[r2SCAN] amorphous InGaO_x (In/Ga = 1/2), O atom (bonded to 3 In and 1 Ga; 3.86 Å from the defect) at interstitial H (charge -1; as a hydroxyl; nearest metals Ga at 2.4 Å, In at 2.6 Å, Ga at 2.7 Å, Ga at 2.8 Å and Ga at 3.1 Å) (remark: not checked against measurements; a learned potential made the glass; metals trap two of the electrons, and in HSE06 such forms are almost never as stable as charge +1; includes a lasting rearrangement of the glass; without the cell's charged background, about 0.2 eV higher per unit of positive charge; with the core hole its sign may differ): initial-state O 1s binding-energy shift (relative to its element's mean in the defect-free film) = 0.14 eV, initial-state O 1s binding-energy shift (relative to the same atom without the defect) = -0.09 eV
[r²SCAN on r²SCAN+rVV10 geometries] clean anatase TiO2(101), intact adsorbed EtOH, adsorbed at a surface density of 0.86 × 10¹⁴ per cm²: shift of the vacuum level by the adsorbate (relative to the adsorbate-free surface) = -0.66 eV
[DD-PBE0 on HSE06 geometries] wurtzite AlN (space group P6_3mc), Ga–Ti defect pair (Ga_Al–Ti_Al), charge 0, spin 1/2, about C1 symmetry, nucleus: Al with 4 N at 1.86 to 1.90 Å, 3.17 Å from the atom with the most spin: quadrupole coupling eQVzz/h of ²⁷Al = 1.92 MHz, net spin on the atom (in its Voronoi cell) = 0.005 electrons
[HSE06 + one-dimensional multiphonon theory] rutile SnO2, Ru at the Sn position, spin-polarized, total moment 3 μB at charge state +1 and 2 μB at charge state 0 (remark: other routes probably dominate; such values missed their lab check badly, and real capture can be far faster): direct multiphonon capture cross-section at 300 K (electron capture at charge +1) = 1.2e-17 cm², direct multiphonon capture cross-section at 150 K (electron capture at charge +1) = 1.1e-17 cm², direct multiphonon capture cross-section at 450 K (electron capture at charge +1) = 1.9e-17 cm², direct multiphonon capture coefficient at 300 K (electron capture at charge +1) = 3e-10 cm³/s, activation energy of the capture cross-section near 300 K (electron capture at charge +1) = 0.02 eV
[B3LYP-D4/C-PCM] the first transition state in the aqueous oxidation of the Si-Ge bond of Si(OH)-Ge at a corner of a ten-atom cage cut from silicon and capped with H, as on a (111) face, with Si elsewhere (a cluster model of SiGe) by HO2⁻, 3 further explicit waters, etchant at 1 mol/L, multistep oxidation; at this point: Si-O forms: Si-Ge distance (bond to the leaving group) = 2.433 Å, magnitude of the imaginary frequency = 71 cm-1, Si-O distance (forming bond) = 2.567 Å, angle between the forming bond and the bond to the leaving group = 173 degrees
[r²SCAN with half a core hole] a-In–Ga–Zn–O with cation ratio In:Ga:Zn = 1:3:6, O atom (neighbours Ga at 1.83 Å (which has 4 O), Zn at 1.93 Å (4 O), Zn at 1.93 Å (4 O)), quenched sample no. 7, free of defects, convolved with a 1 eV broadening function, energies calibrated on the observed peak of ZnO (remark: such values missed their lab check; a learned potential made the glass): onset of the O K-edge absorption (where the cross-section reaches 0.25 Mb) = 532.04 eV, centroid of the O K-edge absorption (over 528 to 548 eV) = 539.02 eV, peak energy of the O K-edge absorption (1st of 2 peaks) = 534.1 eV, peak energy of the O K-edge absorption (2nd of 2 peaks) = 537.4 eV
[HSE06] Al2MgO4 spinel, Ce at the Mg position, atoms exchanged with reservoirs of the pure elements (remark: a hybrid suits this metal reservoir poorly; not checked against measurements): formation energy with Fermi level in mid gap = -0.10 eV, most stable charge with Fermi level in mid gap = 1 e, formation energy with Fermi level at valence band top (charge +2) = -6.30 eV, formation energy with Fermi level at valence band top (charge +1) = -3.69 eV, formation energy with Fermi level at valence band top (charge 0) = 3.27 eV
[harmonic transition-state theory on optB88-vdW//rev-vdW-DF2] CH3CH2I* dissociation to CH3CHI* + H* on CH2CHCHCH2/Ru(0001) with 2.0 CH2CHCHCH2 species/nm², in-plane cell area 1.02 nm² (remark: the same calculation in rev-vdW-DF2 missed its lab check on clean surfaces' barriers; only an estimate, as no saddle converged; further bonds break past the saddle): log10 of the forward rate constant in s⁻¹ (200 °C) = -1.1, log10 of the forward rate constant in s⁻¹ (300 °C) = 1.4, log10 of the forward rate constant in s⁻¹ (400 °C) = 3.1
[r2SCAN] 4H-SiC, K at the C position, hexagonal C position in the 4H lattice, charge q = +1, 2 unpaired e⁻: displacement of K from the lattice site = 0.02 Å
[rev-vdW-DF2] CH2CHCH2(ad) → CH2CHCH(ad) + H(ad) on Al/Ir-terminated IrAl(110) precovered with 3.9 × 10¹⁴ Al atoms/cm², in-plane cell area 1.02 nm² (remark: not checked against measurements): reaction energy (each species adsorbed separately) = -0.22 eV
[PBEsol ΔSCF on r²SCAN+rVV10 geometries] (101) surface of α-cristobalite SiO2 with a single-silanol density of 4.9 nm⁻², O atom (in C4H10GaO3; bonded to C and O) of the adsorbed product of the step O-GaEt2* + O3 → O-GaEt(CH2CH2-OOOH)* (earlier: GaEt3 binds at O-H and loses Et as C2H6), adsorbed at a surface density of 0.61 × 10¹⁴ per cm² (remark: its lab check passed, but had no case like this; the product may have lower forms; less sure, as electrons probably drifted into a level that the hole pulls down): core-level O 1s binding energy (from the vacuum level of the adsorbate-free surface, calibrated to one measured line) = 538.79 eV, core-level O 1s binding-energy shift (relative to the substrate's own line) = 0.84 eV
[HSE06 ΔSCF on r²SCAN+rVV10 geometries] fluorinated m-HfO2(-111) at a coverage of 18.3 F atoms nm⁻², C atom (bonded to 3 H and N; one of 8 alike) of intact adsorbed Sn(NMe2)4, adsorbed at a surface density of 0.76 × 10¹⁴ per cm² (remark: not checked against measurements; the surface is metastable, as it has a lower form; a bond of the surface opens): core-level C 1s binding-energy shift (relative to C bonded to 3 H and N in gaseous Sn(NMe2)4) = 1.70 eV
[r2SCAN] amorphous In-Ga oxide (In:Ga = 3:1), In atom (bonded to 5 O; 3.69 Å from the defect) at an O vacancy (charge 0; the missing O was bonded to 4 In; nearest metals In at 1.5 Å, In at 2.2 Å, In at 2.2 Å, In at 2.5 Å and In at 3.7 Å) (remark: not checked against measurements; a learned potential made the glass; with the core hole its sign may differ): initial-state In 1s binding-energy shift (relative to its element's mean in the defect-free film) = 0.54 eV, initial-state In 1s binding-energy shift (relative to the same atom without the defect) = 0.15 eV
[HSE06] AlGaSb2 (space group P-4m2), Ag at the Al position, ordered alloy, chemical potentials referenced to the elemental phases (remark: not checked against measurements): formation energy with Fermi level in mid gap = 1.76 eV, most stable charge with Fermi level in mid gap = -2 e, formation energy with Fermi level at valence band top (charge -1) = 2.31 eV, formation energy with Fermi level at valence band top (charge -2) = 2.86 eV
[RPBE on r²SCAN geometries] Mo3Si (space group Pm-3n), Sb migration by the interstitial mechanism (remark: not checked against measurements): migration barrier (in all three dimensions) = 2.95 eV, solution energy at the highest saddle (against bulk Sb) = 10.25 eV, energy of the true interstitial above the lowest form, where it takes a host atom's site = 1.83 eV, migration barrier as a true interstitial, never resting on a host atom's site = 1.12 eV
[r²SCAN+rVV10//rev-vdW-DF2] reaction Rh(hfac)(CO)2* → Rh(CF3C(O)CC(CF3)O)(CO)2* + H* on Rh(211) precovered with 10.1 H per nm², 1.78 nm² cell, hfac: hexafluoroacetylacetonate (remark: the same calculation in rev-vdW-DF2 missed its lab check on clean surfaces' barriers; the barrier may be far too high, as the path may not begin at the reactant's lowest pose; the slab's lower magnetic state isn't used; it binds differently on the clean surface): energy of the transition state less that on the clean surface, both relative to the gas = 1.02 eV